Computed values

Al5P3As2 in C2 | r2SCAN+D3(BJ)-ATM | computed widest gap in the density of states around E_F 1.840 eV | computed electronic gap between occupied and empty levels 1.840 eV
Mg2FeGa3 in Cmcm | PET-OMat-S (machine-learned potential) | ΔE_f -0.17 eV/atom
Y2MnAuC in P4/mmm, O substituting for C, 1 in 6 | HSE06 (remark: doubtful: the result may have an error that comes from the set-up or the analysis) | largest local spin magnetic moment μ_spin 3.512 Bohr magnetons
BaAuO2 in P63/mmc, (11-20) surface, 8.4 Å film | r2SCAN+D3(BJ) (remark: doubtful: a missing or small moment may come from starting with too little spin, or none) | average DOS within approximately ±0.2 eV of the Fermi level 1.629 states/eV per atom
La5Ga4Al(110) slab in P4/mmm, t_film = 10.5 Å | MACE-MPA-0 (machine-learned potential) | surface energy σ 0.78 J/m^2
Mg3Pb5S8 in Amm2, Bi-for-Mg substitution (site 1 of 2), 1 of 6 replaced | PET-OMat-S (machine-learned potential) | substitution energy 2.30 eV
HfZrTiNi4P4 in Pm | PBEsol (remark: doubtful: the average over energy may be far from the value at the Fermi level itself, and can even change the other way) | average DOS within approximately ±0.4 eV of the Fermi level 0.389 states/eV per atom
Fr4TiSe4 in I-42m, neutral Ti vacancy, 36-atom cell | r2SCAN (remark: doubtful) | largest local spin magnetic moment μ_spin 0.845 Bohr magnetons
LaAgGa6 in P4/mmm, neutral La monovacancy, 32-atom cell, μ_i = μ_i(pure element) | r2SCAN-L (remark: doubtful: it includes the strain energy of another functional's geometry) | formation energy E_f 3.49 eV
MgLa2SiO6 in I4/m, (100) surface, 10.7 Å film | HSE06 | computed minimum direct band gap 5.312 eV
Zr8CN2(001) slab in C2/m, t_film = 14.6 Å | PBEsol | surface energy σ 1.67 J/m^2
Tl2CrFeF6 in I4/mmm | MS1 | largest local spin magnetic moment μ_spin 3.734 Bohr magnetons
MnPdO4, F-for-O substitution (next to 2 Mn and 1 Pd) in a sheet, 1 of 24 replaced | r2SCAN (remark: not the ground state) | ionisation energy 7.43 eV
MnNiN2 in I-42d, Cu-for-Ni substitution, 1 of 8 replaced | TM (remark: doubtful: it includes the strain energy of another functional's geometry) | substitution energy 0.66 eV
IrAg2Zn8(001) slab in Immm, t_film = 11.3 Å | HISS (remark: doubtful: it includes the strain energy of another functional's geometry) | surface energy σ 0.97 J/m^2
Pt2CuAl in P4/mmm, Si-for-Al substitution, 1 of 8 replaced | r2SCAN | a 3.962 angstrom | lattice parameter c 3.496 angstrom | ⟨d⟩ from the doped site to its 12 NNs 2.682 angstrom | ΔV/V (per-atom volumes) -0.205 %